crystal & symmetry & theory & bulk modulus B$_{0}$ [GPa] \\
\hline
Cu$_{2}$CoSiO$_{5}$ & P2$_{1}$, no. 4 & r2SCAN+U & 126 \\
Ba2SiTe4 & P21/m & r2SCAN meta-GGA & 23 \\
Sm$_{5}$Pt$_{2}$Te$_{2}$ & Cmce, no. 64 & r2SCAN meta-GGA & 66 \\
Y$_{2}$Rh$_{3}$In$_{5}$ & Cmc2$_{1}$, no. 36 & r2SCAN+rVV10 & 105 \\
CoIn & P4/nmm & DFT (PBEsol) & 69 \\
AuSi & P63/mmc & r2SCAN meta-GGA & 115 \\
Ti$_{7}$Sn$_{3}$H$_{2}$ & Cmmm, no. 65 & DFT (PBEsol) & 127 \\
Na$_{4}$Bi$_{2}$O$_{5}$ & P$\bar{1}$, no. 2 & r2SCAN meta-GGA & 43 \\
MnFe2Ga3 & P4/mmm & r2SCAN meta-GGA & 123 \\
Fe1 O3 Tl1 & No. 62 & r2SCAN+U & 182 \\
MoMn3B4 & Pm & r2SCAN meta-GGA & 242 \\
Zn2Sn2SbP3 & C2 & r2SCAN+rVV10 & 68 \\
CaPbZr$_{2}$O$_{6}$ & P1, no. 1 & r2SCAN meta-GGA & 144 \\
CaAl2P2 & P63/mmc & r2SCAN meta-GGA & 73 \\
Sc$_{4}$AsS$_{4}$ & I4/m, no. 87 & r2SCAN meta-GGA & 79 \\
CaPaF6 & P321 & r2SCAN meta-GGA & 86 \\